Simulation summary

monoclinic TiMo3W2PtIr [Pm] was studied in DFT-HSE06, where its density of states within about 0.2 eV of the Fermi level equals 0.698 states/eV per atom.
Within SG4, rhombohedral Mg2PdGaO6 [R3] is found to have a density of states within about 0.2 eV of the Fermi level of 0.582 states/eV per atom.
tetragonal Co3CuAl4 [P4/mmm] was studied in OFR2, where its density of states within about 0.2 eV of the Fermi level equals 0.379 states/eV per atom.
rhombohedral Zr2IrRu3 [R-3m] was studied in DFT-PBEsol (remark: doubtful: the average over energy may be far from the value at the Fermi level itself, and can even change the other way), where its density of states within about 0.2 eV of the Fermi level equals 1.113 states/eV per atom.
Within WC, tetragonal Pd6NiAg [P4/mmm] (+0.5% uniaxial strain along [001]) is found to have a density of states within about 0.2 eV of the Fermi level of 1.515 states/eV per atom, a spin polarisation near the Fermi level of -40.03 % and a largest spin moment on one atom of 0.788 μB.
cubic Ti6ZnGa [Pm-3] (+4.5% biaxial strain in the (001) plane, other dimensions held) was studied in SOGGA, where its density of states within about 0.2 eV of the Fermi level equals 1.000 states/eV per atom, its energy relative to the unstrained cell equals 51.61 meV/atom and its mean in-plane stress, positive in tension equals 11.35 GPa.
Hf2CSe MAX phase was studied in DFT-PBEsol, where its density of states within about 0.2 eV of the Fermi level equals 0.165 states/eV per atom, its shear modulus (Hill average) equals 125.4 GPa, its Young's modulus (Hill average) equals 304.5 GPa, its elastic constant C11 equals 318.9 GPa, its elastic constant C12 equals 88.18 GPa and its elastic constant C13 equals 112.8 GPa.
trigonal Sc2CuIn3 [P3m1] was studied in AM05, where its density of states within about 0.2 eV of the Fermi level equals 0.306 states/eV per atom.
rhombohedral RuRh2CoAl4 [R-3m] was studied in DFT-r2SCAN, where its density of states within about 0.2 eV of the Fermi level equals 0.175 states/eV per atom.
Within PBEsol+U, BaSrScTiO6 [F-43m] is found to have a density of states within about 0.2 eV of the Fermi level of 0.606 states/eV per atom.
Within DFT-HSE06, hexagonal Zr6CuBi2 [P-62m] is found to have a density of states within about 0.2 eV of the Fermi level of 0.608 states/eV per atom.
Within PBEsol+SOC, tetragonal Co6PtPd [P4/mmm] (+3.6% uniaxial strain along [110], other dimensions held) is found to have a density of states within about 0.2 eV of the Fermi level of 1.175 states/eV per atom, a largest spin moment on one atom of 1.800 μB and a largest orbital moment on one atom, in size of 0.089 μB.
orthorhombic Mo5CoPd3Pt [Pmm2] was studied in DFT-PBEsol, where its density of states within about 0.2 eV of the Fermi level equals 0.925 states/eV per atom, its spin polarisation near the Fermi level equals 1.52 % and its largest spin moment on one atom equals 0.137 μB.
Within DFT-PBEsol, tetragonal Ca2Pd3AgSn4 [P-4m2] (on the lattice of Ca2Pd3AgGa4) (remark: doubtful: the k-mesh, or the interpolation on it, may be too coarse) is found to have a density of states within about 0.2 eV of the Fermi level of 0.470 states/eV per atom.
A15 Mo3Si [Pm-3n] (-4.5% uniaxial strain along [001], other dimensions held) was studied in rSCAN (remark: doubtful), where its density of states within about 0.2 eV of the Fermi level equals 0.459 states/eV per atom.
Within DFT-r2SCAN, trigonal SrCu2CdSb2 [P-3m1] is found to have a density of states within about 0.2 eV of the Fermi level of 0.124 states/eV per atom, an elastic constant C11 of 124.0 GPa, an elastic constant C12 of 60.05 GPa, an elastic constant C13 of 32.02 GPa, an elastic constant C33 of 72.63 GPa and an elastic constant C44 of -6.26 GPa.
Within OFR2, tetragonal BaSrFe2O6 [P4/mmm] is found to have a density of states within about 0.2 eV of the Fermi level of 0.216 states/eV per atom and a largest spin moment on one atom of 2.997 μB.
monoclinic NiCu2Sn4 [C2/m] was studied in DFT-HSE06, where its density of states within about 0.2 eV of the Fermi level equals 0.276 states/eV per atom, its shear modulus (Hill average) equals 42.05 GPa, its Young's modulus (Hill average) equals 108.4 GPa, its Poisson's ratio (Hill average) equals 0.289, its longitudinal speed of sound in a polycrystal equals 4.151 km/s and its transverse speed of sound in a polycrystal equals 2.261 km/s.
monoclinic RhCoNi2Cu2 [Cm] was studied in HISS, where its density of states within about 0.2 eV of the Fermi level equals 0.274 states/eV per atom, its spin polarisation near the Fermi level equals -9.03 % and its largest spin moment on one atom equals 2.027 μB.
Bi [Pnma] (at 6 GPa) was studied in DFT-PBEsol (remark: doubtful), where its density of states within about 0.2 eV of the Fermi level equals 0.488 states/eV per atom and its mean Fermi velocity equals 11.60 10⁵ m/s.
Within DFT-PBEsol, trigonal RhCo5Ni4 [P3m1] (-1.5% biaxial strain in the (0001) plane) is found to have a density of states within about 0.2 eV of the Fermi level of 1.088 states/eV per atom, a spin polarisation near the Fermi level of -55.54 %, a largest spin moment on one atom of 1.744 μB, an energy relative to the unstrained cell of 8.236 meV/atom and a mean in-plane stress, positive in tension of -8.193 GPa.
monoclinic Ca4Ir2Pt2AlGa [C2] was studied in HISS, where its density of states within about 0.2 eV of the Fermi level equals 0.341 states/eV per atom.
corundum-type V2O3 [R-3c] (+1% biaxial strain in the (11-20) plane, other dimensions held) was studied in DFT-r2SCAN, where its density of states within about 0.2 eV of the Fermi level equals 0.487 states/eV per atom, its spin polarisation near the Fermi level equals 100 %, its largest spin moment on one atom equals 1.906 μB, its energy relative to the unstrained cell equals 2.597 meV/atom and its mean in-plane stress, positive in tension equals 4.813 GPa. Experiment gives unstrained V2O3 (R-3c) an ordered moment of 1.2 μB (for V).
Within DFT-PBEsol, orthorhombic HfZr2N [Immm] is found to have a density of states within about 0.2 eV of the Fermi level of 0.575 states/eV per atom, a mean Fermi velocity of 3.713 10⁵ m/s, a shear modulus (Hill average) of 55.78 GPa, a Young's modulus (Hill average) of 148.6 GPa, a Poisson's ratio (Hill average) of 0.332 and a longitudinal speed of sound in a polycrystal of 5.004 km/s.
Within DFT-r2SCAN, rhombohedral niobium gallium carbide [R-3m] is found to have a density of states within about 0.2 eV of the Fermi level of 0.429 states/eV per atom and a mean Fermi velocity of 5.043 10⁵ m/s.
ZrCrCu [P4/nmm] was studied in DFT-r2SCAN (remark: not the ground state; doubtful), where its density of states within about 0.2 eV of the Fermi level equals 1.083 states/eV per atom.
Within DFT-PBEsol, orthorhombic Sr4AuCu3 [Pmm2] is found to have a density of states within about 0.2 eV of the Fermi level of 0.539 states/eV per atom.
Within DFT-HSE06, IrAu3 [Pm-3m] is found to have a density of states within about 0.2 eV of the Fermi level of 0.570 states/eV per atom.
MgTaBi [P4/nmm] was studied in DFT-HSE06, where its density of states within about 0.2 eV of the Fermi level equals 0.464 states/eV per atom.
Within rev-vdW-DF2, monoclinic Ti3Se4Te2 [C2/m] (on the lattice of Hf3Se4Te2) is found to have a density of states within about 0.2 eV of the Fermi level of 0.492 states/eV per atom.
orthorhombic VIrRhCo [Pmmm] (at 8 GPa) was studied in WC, where its density of states within about 0.2 eV of the Fermi level equals 0.601 states/eV per atom and its mean Fermi velocity equals 4.200 10⁵ m/s.
tetragonal RhAu [I41/amd] was studied in DFT-r2SCAN, where its density of states within about 0.2 eV of the Fermi level equals 0.717 states/eV per atom, its mean Fermi velocity equals 4.441 10⁵ m/s, its spin polarisation near the Fermi level equals -52.99 % and its largest spin moment on one atom equals 1.064 μB.